Calculated properties

Task: estimate the r²SCAN result for amorphous Si81Al12Zr7 oxynitride with 66% N (remark: a learned potential made the glass).
Answer: zero-frequency dielectric constant 8.68

Task: estimate the r²SCAN result for a-Al₀.₅₇Si₀.₃₆P₀.₀₇Ox (remark: a learned potential made the glass).
Answer: zero-frequency dielectric constant 5.43

Q: What does r²SCAN give for a-SnZrSiOx (Sn:Zr:Si = 61:24:15) (remark: a learned potential made the glass)?
A: The zero-frequency dielectric constant is 14.2.

Q: What does r²SCAN give for a-In₀.₅₅Ga₀.₃Si₀.₁₅Ox (remark: a learned potential made the glass)?
A: The zero-frequency dielectric constant is 12.2.